HSE06 predicts that substitutional Al on the Hf site paired with substitutional F on the O site (AlHf–FO) in ordered Hf$_{0.5}$Zr$_{0.5}$O$_{2}$ in No. 7 (polar orthorhombic phase, Hf and Zr in alternate (001) planes, charge -1, spin 1/2, on the O site with 2 Hf and 1 Zr at a mean 2.11 Å, about C1 symmetry, nucleus: O with 2 Zr at 2.13 to 2.18 Å and 2 Hf at 2.13 to 2.29 Å, 2.18 Å from the atom with the most spin) has a net p spin on the atom (in its PAW sphere) of 0.018 electrons.
r2SCAN predicts that an In-vacancy defect near the interface of pseudomorphically strained In$_{0.5}$Ga$_{0.5}$As on InP(001) (d$_{int}$ = 0.8 Å in InP (interface #1), 1NN shell: 2 As, 2 P) (remark: one site in one model; a broken-symmetry spin state; the same calculation in HSE06 missed its lab check) has an effective correlation energy U (charge -2) of 0.42 eV.
LAK on r2SCAN geometries predicts that F-43m InP containing 6.1×10²⁰ cm⁻³ of Mn_In defects (3.12% of In sites) (periodic neutral doping, host r2SCAN-rVV10 lattice, site symmetry -43m, without spin-orbit coupling) (remark: not checked against measurements; one dopant per cell can't show mixed charge states) has a number of free holes per dopant of 1.
r2SCAN molecular dynamics gives one impact of a neutral 25 eV Ar atom on bare monoclinic HfO2(-111) (incident at 75° from the normal, on a line that passes 1.67 Å from Hf 0.9 Å below the top and 1.94 Å from O 0.4 Å below the top, slab at 0 K, depths below the host's highest atom, negative above it) (remark: one trajectory, not a mean) a depth of the projectile (at 36.6 fs) of -2.14 Å, a depth of the projectile (at 42.6 fs) of -1.98 Å, a depth of the projectile (at 78.1 fs) of -1.12 Å, a depth of the projectile (at 85.5 fs) of -1.05 Å, a depth of the projectile (at 103.1 fs) of -1.35 Å and a depth of the projectile (at 133.8 fs) of -2.29 Å.
harmonic transition-state theory on rev-vdW-DF2 gives the reaction H2* + Cl* → HCl* + H* on Ru/Si-terminated CsCl-type RuSi(110) precovered with 8.2 Cl per nm² (simulation cell of 0.97 nm² in the surface plane) (remark: this method missed its lab check on clean surfaces' barriers; the layer rearranges into a higher form than its reference, and a lower one may exist; the surface itself rearranges; the layer has a lower arrangement that the search missed; the search may have missed a lower arrangement of the layer) a log10 of the forward rate constant in s⁻¹ (200 °C, per site at unit coverages) of 3.0, a log10 of the forward rate constant in s⁻¹ (300 °C, per site at unit coverages) of 4.7 and a log10 of the forward rate constant in s⁻¹ (400 °C, per site at unit coverages) of 5.9.
DD-PBE0 on HSE06 geometries gives a Ni interstitial defect (Ni$_{i}$) in alpha-aluminium oxide in No. 167 (charge +3, spin 1/2, about Ci symmetry, nucleus: Al with 6 O at 1.82 to 2.06 Å, 3.72 Å from the atom with the most spin, mean of 2 alike) a quadrupole coupling eQVzz/h of ²⁷Al of 3.29 MHz and a net spin on the atom (in its Voronoi cell) of 0.002 electrons.
ωB97M-V/C-PCM//B3LYP-D4 gives the Si(SiH$_{3}$)F$_{2}$-SiH$_{3}$ + HO$_{2}$⁻ reaction in water (Si–Si bond oxidation, silicon cluster model) (6 more waters included explicitly, 1 mol dm⁻³ etchant, oxidation proceeds stepwise) (remark: this method missed its lab check; the change with temperature is unreliable; another of the molecules may react from a side branch more easily) a log10 of the Eyring rate per bond in s⁻¹ (80 °C, 1 mol/L of etchant) of 8.3.
transition-state theory on rev-vdW-DF2//r2SCAN+rVV10 predicts that the etch step CH3Cl(g) → CH3 (on 1 Al) + Cl (on 1 Al) (CH3Cl breaking its C-Cl bond) on clean Al(111) (lateral cell area of 1.10 nm²) (remark: not checked against measurements) has a log10 of the rate of crossing the barrier in s⁻¹ (from the gas at 1 Torr, per free site, 25 °C) of -1.8, a log10 of the rate of crossing the barrier in s⁻¹ (from the gas at 1 Torr, per free site, 250 °C) of 0.7, a log10 of the rate of crossing the barrier in s⁻¹ (from the gas at 1 Torr, per free site, 600 °C) of 2.2, a log10 of the rate constant of crossing the barrier in s⁻¹ (from the adsorbed state, 25 °C) of 4.3, a log10 of the rate constant of crossing the barrier in s⁻¹ (from the adsorbed state, 250 °C) of 8.1 and a log10 of the rate constant of crossing the barrier in s⁻¹ (from the adsorbed state, 600 °C) of 10.3.
r2SCAN ΔSCF predicts that a W atom (bonded to 1 O at 2.09 Å, 6 W at 2.50 to 3.14 Å and 1 La at 3.41 Å; bonded to the added La; in the electrode's outer plane that the polarization points towards) at La on Hf's site (2.4 Å into the orthorhombic Hf0.5Zr0.5O2 from the electrode's outer plane that the polarization points towards) in a stack of W(001)/orthorhombic Hf$_{0.5}$Zr$_{0.5}$O$_{2}$/W(001) stack (remark: atoms' shifts narrowly missed their lab check; one small model of the interface) has a core-level W 4f7/2 binding energy (from the Fermi level, calibrated to one measured line) of 31.03 eV and a core-level W 4f binding-energy shift (relative to the mean line inside the electrode without the defect) of 0.06 eV.
ωB97M-V//ωB97X-D3(BJ) gives the gas-phase dissociation Hf(SiH3)(NMe2)3⁺ → Hf(SiH3)(NMe2)2⁺ + NMe2 (remark: not checked against measurements) a dissociation energy at 0 K of 2.59 eV.
HSE06 predicts that substitutional Ge on the Al site paired with substitutional Si on the Al site (GeAl–SiAl) in wurtzite aluminium nitride in No. 186 (charge +1, spin 1/2, about Cs symmetry, nucleus: N with 1 Si at 1.72 Å, 2 Al at 1.89 Å and 1 Ge at 2.24 Å, 2.24 Å from the atom with the most spin) (remark: this charge is never the stable one) has an isotropic ¹⁴N hyperfine coupling a of 97.9 MHz, an axial ¹⁴N hyperfine coupling b (A∥ = a + 2b) of 10.3 MHz, a quadrupole coupling eQVzz/h of ¹⁴N of -0.78 MHz, a field-gradient asymmetry η of 0.41, a net spin on the atom (in its Voronoi cell) of 0.228 electrons and a net s spin on the atom (in its PAW sphere) of 0.033 electrons.
rev-vdW-DF2 with HSE06 band edges gives a H interstitial defect (H$_{i}$) in orthorhombic perovskite lead zirconium oxide in No. 55 (Δμ$_{i}$ = 0 for all elements, relative to the elemental phases) (remark: a lower state may be missing; not checked against measurements) a formation energy with Fermi level in mid gap of 0.15 eV and a most stable charge with Fermi level in mid gap of 1 e.
r2SCAN gives C on O's site next to Hf on Zr's site in monoclinic ZrO2 in P21/c (charge +4, at a 3-fold site of O, C1 symmetry, local vibrational mode: the 2nd highest of 3, an asymmetric O-C-O stretch) (remark: the structure may be metastable in r2SCAN) a share of the mode's kinetic energy (on the defect's C) of 0.65, a share of the mode's kinetic energy (on an O 1.32 Å from the defect's C) of 0.24 and a share of the mode's kinetic energy (on an O 1.30 Å from the defect's C) of 0.09.
r2SCAN+rVV10 gives the etch step I(g) → I (on the site's own Ge), with none of the surface's bonds parted (the first reaction of I• near the Ge-Ge back bond of (*Ge)3GeI) on Ge(111), with one H on each top Ge atom (1.25 nm² cell) (remark: its electronic state is in doubt; the saddle may be that of another motion) a zero-point correction to the activation barrier (from the adsorbed state) of -0.01 eV.
RPBE on rescaled r2SCAN geometries gives a H interstitial defect (H$_{i}$) in nickel disilicide (NiSi$_{2}$) in No. 225 (another low-energy site, H coordinated by 1 Ni and 2 Si, 1.39 Å from the closest ideal Si lattice site) (remark: not checked against measurements) a relative energy (above r2SCAN's most stable site, which has H next to 8 Si and 6 Ni; without zero-point energy) of 0.04 eV.
r2SCAN predicts that an O atom (bonded to 1 In, 1 Ga and 2 Zn; 2.71 Å from the defect) at interstitial H (charge -1; as H on metal; nearest metals Zn at 1.7 Å, Ga at 1.9 Å, Ga at 2.8 Å, In at 2.8 Å and Zn at 2.9 Å) in amorphous indium gallium zinc oxide with an atomic ratio of In:Ga:Zn = 1:3:6 (remark: not checked against measurements; a learned potential made the glass; usually not the lowest form at this charge; without the cell's charged background, about 0.2 eV higher per unit of positive charge; with the core hole its sign may differ) has an initial-state O 1s binding-energy shift (relative to its element's mean in the defect-free film) of 0.28 eV and an initial-state O 1s binding-energy shift (relative to the same atom without the defect) of 0.14 eV.
HSE06 on r2SCAN geometries gives a Ga atom (bonded to 4 O; to 5 O without the defect; 3.63 Å from the defect) at interstitial H (charge -1; as H on metal; nearest metals Zn at 1.6 Å, In at 1.9 Å, Zn at 2.5 Å, Ga at 3.5 Å and Ga at 3.5 Å) in amorphous InGaZnO4 (remark: such values missed their lab check; a learned potential made the glass; usually not the lowest form at this charge) a quadrupole coupling C_Q of ⁷¹Ga of -25.3 MHz.
r2SCAN gives an In atom (bonded to 6 O; 3.97 Å from the defect) at an O vacancy (charge 0; the missing O was bonded to 1 In and 2 Ga; nearest metals In at 1.7 Å, Ga at 1.8 Å, Ga at 2.6 Å, Ga at 3.1 Å and In at 3.8 Å) in amorphous indium gallium zinc oxide with an atomic ratio of In:Ga:Zn = 3:2:1 (remark: not checked against measurements; a learned potential made the glass; with the core hole its sign may differ) an initial-state In 1s binding-energy shift (relative to its element's mean in the defect-free film) of 0.06 eV and an initial-state In 1s binding-energy shift (relative to the same atom without the defect) of 0.15 eV.
a collision-limit estimate on ωB97M-V//PBE0-D3(BJ) with Lindemann falloff gives the gas-phase reaction CH2CCHCHCHCCH → CHCCHCHCHCCH + H (remark: not checked against measurements) a log10 of an upper bound on the rate constant in s⁻¹ (300 °C, in 100 Pa of N2) of -14.6.
CCSD(T)//ωB97X-D3(BJ) gives the gas-phase protolysis PtH2F4 + H2 → PtH3F3 + HF (remark: the same calculation in ωB97M-V missed its lab check on transition metals' reaction enthalpies; a species has a lower, rearranged form; strong spin-orbit coupling is left out) a reaction enthalpy at 298 K of 241.6 kJ/mol.
HSE06 gives a Si atom (bonded to 2 N at 1.81 to 1.84 Å and 2 Si at 2.25 to 2.31 Å; 1.1 Å from the defect's centre; 3.7 Å into the amorphous Si3N4 from the interface at the N face (000-1) of Al0.25Ga0.75N) at an N vacancy (charge 0; spin moment 1 μB; 3.7 Å into the amorphous Si3N4 from the interface at the N face (000-1) of Al0.25Ga0.75N) in a stack of slab of Al$_{0.25}$Ga$_{0.75}$N with Si$_{3}$N$_{4}$-covered polar faces (remark: one small model of the interface; the carrier is trapped on other atoms nearby) an intrinsic-atomic-orbital (IAO) charge of Si (ground state) of 0.63 e.
r2SCAN on HSE06 geometries gives substitutional N on the O site paired with a Li interstitial defect (N$_{O}$–Li$_{i}$) in alpha-quartz silicon dioxide (charge -1, spin 1/2, about C1 symmetry, nucleus: O with 2 Si at 1.61 to 1.63 Å, 3.29 Å from the atom with the most spin) (remark: this charge is never the stable one) a quadrupole coupling eQVzz/h of ¹⁷O of -5.37 MHz and a net spin on the atom (in its Voronoi cell) of 0.028 electrons.
PBEsol on r2SCAN geometries gives an added Zn atom in a-Y$_{2}$O$_{3}$ (charge state +2, E$_{F}$ at midgap, averaged over the lowest-energy site of each cell) (remark: not checked against measurements; a learned potential made the glass; the glass settled further in some cells) a solution energy (against bulk Zn) of -0.86 eV and a solution energy (against a free Zn atom) of -2.44 eV.
r2SCAN gives substitutional nitrogen (N_O) near the interface in an amorphous Al$_{2}$O$_{3}$-on-InGaZnO$_{4}$ stack, both layers amorphous (2.7 Å into the amorphous InGaZnO4 from interface 2, at a site bonded to 1 Ga + 2 In + 1 Zn, Fermi level at the VBM of amorphous InGaZnO4, against N2 molecules and O2 molecules) (remark: one site in one model; a nearby site is lower; a lower state of another sort isn't counted; includes a wider rearrangement of the stack; an unsure charge correction; not checked against measurements) a formation energy (charge +3) of 1.16 eV.
harmonic transition-state theory on rev-vdW-DF2 predicts that *SiF$_{3}$ → *SiF$_{2}$ + *F over Pt(111) (remark: this method missed its lab check on barriers) has a log10 of the forward rate constant in s⁻¹ (200 °C) of -5.5, a log10 of the forward rate constant in s⁻¹ (300 °C) of -2.3, a log10 of the forward rate constant in s⁻¹ (400 °C) of -0.1 and a log10 of the backward rate constant in s⁻¹ (300 °C, per site at unit coverages) of 10.6.
harmonic transition-state theory on RPBE//rev-vdW-DF2 gives conversion of the ring species cyclo[C(CH$_{3}$)(NCH$_{3}$)N(CH$_{3}$)SiH]* to cyclo[C(CH$_{3}$)(NCH$_{3}$)N(CH$_{3}$)Si]* with release of H* onto Ni(111) (remark: no saddle was found on the path) a log10 of the forward rate constant in s⁻¹ (200 °C) of 12.9, a log10 of the forward rate constant in s⁻¹ (300 °C) of 13.0 and a log10 of the forward rate constant in s⁻¹ (400 °C) of 13.1.
ωB97M-V/SMD//B3LYP-D4 gives the third transition state in the aqueous cleavage of the Si-N bond of Si(SiH3)3-NHSiH3 (a cluster model of silicon-rich nitride) by F⁻ (3 further explicit waters, etchant at 1 mol/L, associative path; at this point: Si-N breaks) (remark: the vibrations don't confirm a saddle) a Si-N Wiberg bond order (bond to the leaving group) of 0.15, an intrinsic atomic orbital charge on the central Si of 0.52 e and an intrinsic atomic orbital charge on the leaving N of -1.01 e.
DD-r2SCAN + one-dimensional multiphonon theory with HSE06 coupling predicts that substitutional Ni on the Mg site (NiMg) in rock-salt magnesia (μ$_{tot}$(q = +2) = 0 μB, μ$_{tot}$(q = +1) = 1 μB) (remark: a lower electronic state was found; other routes probably dominate; depends on where the coupling is taken; such values missed their lab check badly, and real capture can be far faster) has a direct multiphonon capture cross-section at 300 K (hole capture at charge +1) of 1.9e-22 cm².
HSE06 on r2SCAN geometries predicts that C_Sb substitutional defect at a 30° Shockley partial with Sb core in gallium(III) antimonide (GaSb) in No. 216 (Burgers vector 1/6⟨112⟩, line along ⟨110⟩, glide plane (111), core structure: glide set, with its core atoms paired along the line, one defect per 17.3 Å of line) (remark: not checked against measurements; an electronic state is unsure) has a most stable charge state (at the core, Fermi level at mid-gap) of -1 e and a most stable charge state (in the bulk, Fermi level at mid-gap) of -1 e.
RPBE ΔSCF on r2SCAN+rVV10 geometries gives a surface Rh atom (bonded to 9 Rh, and to Al of the adsorbate; level with the adsorbate-free surface's top heavy atom) beside the adsorbed product of the step AlMe3 → AlMe2* + Me* on clean Rh(111) (surface coverage 1.01 nm⁻²) (remark: its lab check passed, but had no case like this; the product may have lower forms) a core-level Rh 3d5/2 binding energy (from the Fermi level, calibrated to one measured line) of 306.85 eV and a core-level Rh 3d5/2 binding-energy shift (relative to the substrate's own line) of -0.37 eV.
RPBE//rev-vdW-DF2 predicts that cleavage of chlorine from surface-bound Al(CH$_{3}$)$_{2}$Cl, with Al(CH$_{3}$)$_{2}$ and Cl both staying adsorbed, on NiAl(100) terminated by aluminum (remark: it probably has a faster way to split) has an activation barrier from the adsorbed reactant of 0.14 eV and an energy of the transition state relative to the gas-phase reactant of -0.93 eV.
r2SCAN gives interstitial H near the Al$_{2}$O$_{3}$/As-terminated GaAs(001) interface (3.5 Å into the amorphous Al2O3 from interface 2, the lower As-terminated (001) face of GaAs against Al2O3, bonded to 1 O at charge +1, bonded to 1 Al at charge -1) (remark: one site in one model; shallow levels aren't counted; its depth differs with its charge) a stable charge across the gap of GaAs of -1 e.